Calculated properties

According to DFT-PBEsol, an ordered alloy with Te substituting for 1 of 16 Cu atoms in copper in Fm-3m (Cu15Te, neutral, Im-3m symmetry) has a lattice constant a_avg expressed for the parent unit cell of 3.643 Å.
According to RPBE, an ordered alloy with Si substituting for 1 of 8 N atoms in titanium(III) nitride in Fm-3m (neutral Ti8N7Si cell of symmetry Fm-3m) has a lattice constant a_avg expressed for the parent unit cell of 4.393 Å.